DFT results

r²SCAN run on Hf4InSn in Cmmm, 119Sn nuclear gamma resonance (NGR) spectrum finished: Sn isomer shift δ (vs. CaSnO3 or SnO2) = 1.67 mm/s, quadrupolar splitting for Sn = 0.94 mm/s, EFG V_zz (Sn) = -11.3 ×10²¹ V/m², asymmetry parameter of the electric field gradient at Sn = 0.02
r²SCAN run on Ti5SnSb2 in I4/mcm, 119Sn nuclear gamma resonance (NGR) spectrum finished: Sn isomer shift δ (vs. CaSnO3 or SnO2) = 1.65 mm/s, quadrupolar splitting for Sn = -0.98 mm/s, EFG V_zz (Sn) = 11.8 ×10²¹ V/m², asymmetry parameter of the electric field gradient at Sn = 0.00
r²SCAN run on HfMn4Sn in F-43m, 119Sn Mössbauer spectrum finished: Sn isomer shift δ (vs. CaSnO3 or SnO2) = 1.40 mm/s, quadrupolar splitting for Sn = 0.19 mm/s, EFG V_zz (Sn) = -2.32 ×10²¹ V/m², asymmetry parameter of the electric field gradient at Sn = 0.00
r²SCAN run on V6GaSn in Pm-3, 119Sn nuclear gamma resonance (NGR) spectrum finished: Sn isomer shift δ (vs. CaSnO3 or SnO2) = 1.47 mm/s, quadrupolar splitting for Sn = -0.13 mm/s, EFG V_zz (Sn) = 1.57 ×10²¹ V/m², asymmetry parameter of the electric field gradient at Sn = 0.00
r²SCAN run on MgMnSnS4 in Imma, 119Sn nuclear gamma resonance (NGR) spectrum finished: Sn isomer shift δ (vs. CaSnO3 or SnO2) = 1.18 mm/s, quadrupolar splitting for Sn = 0.67 mm/s, EFG V_zz (Sn) = -7.97 ×10²¹ V/m², asymmetry parameter of the electric field gradient at Sn = 0.21
r2SCAN+rVV10 run on SrSnBr4 in P2/m, 119Sn Mössbauer spectrum finished: Sn isomer shift δ (vs. CaSnO3 or SnO2) = 4.25 mm/s, quadrupolar splitting for Sn = -0.21 mm/s, EFG V_zz (Sn) = 2.54 ×10²¹ V/m², asymmetry parameter of the electric field gradient at Sn = 0.04
r²SCAN run on ordered YSn0.5Si0.5 in P21/m, 119Sn nuclear gamma resonance (NGR) spectrum finished: Sn isomer shift δ (vs. CaSnO3 or SnO2) = 1.83 mm/s, quadrupolar splitting for Sn = 1.29 mm/s, EFG V_zz (Sn) = -14.9 ×10²¹ V/m², asymmetry parameter of the electric field gradient at Sn = 0.55
r²SCAN run on Mg6Sn2Ge in Immm, 119Sn nuclear gamma resonance (NGR) spectrum finished: Sn isomer shift δ (vs. CaSnO3 or SnO2) = 1.71 mm/s, quadrupolar splitting for Sn = 0.14 mm/s, EFG V_zz (Sn) = -1.69 ×10²¹ V/m², asymmetry parameter of the electric field gradient at Sn = 0.16
r2SCAN+rVV10 run on Ba2SnTe4 in P21/c, 119Sn Mössbauer spectrum finished: Sn isomer shift δ (vs. CaSnO3 or SnO2) = 1.87 mm/s, quadrupolar splitting for Sn = 0.24 mm/s, EFG V_zz (Sn) = -2.55 ×10²¹ V/m², asymmetry parameter of the electric field gradient at Sn = 0.97
r²SCAN run on Ag4Zn5Sn in Immm, 119Sn nuclear gamma resonance (NGR) spectrum finished: Sn isomer shift δ (vs. CaSnO3 or SnO2) = 2.26 mm/s, quadrupolar splitting for Sn = 0.25 mm/s, EFG V_zz (Sn) = -2.99 ×10²¹ V/m², asymmetry parameter of the electric field gradient at Sn = 0.00
r²SCAN run on Ni7Sn2GeAs2 in I4/mmm, 119Sn Mössbauer spectrum finished: Sn isomer shift δ (vs. CaSnO3 or SnO2) = 2.10 mm/s, quadrupolar splitting for Sn = -0.56 mm/s, EFG V_zz (Sn) = 6.76 ×10²¹ V/m², asymmetry parameter of the electric field gradient at Sn = 0.00
r²SCAN run on Ca2Ni4SnGe3 in P-4m2, 119Sn nuclear gamma resonance (NGR) spectrum finished: Sn isomer shift δ (vs. CaSnO3 or SnO2) = 1.70 mm/s, quadrupolar splitting for Sn = 1.38 mm/s, EFG V_zz (Sn) = -16.6 ×10²¹ V/m², asymmetry parameter of the electric field gradient at Sn = 0.00